Simulation summary

When Ca3TeO6 (R-3) is calculated with r2SCAN, the bulk modulus is 112 GPa.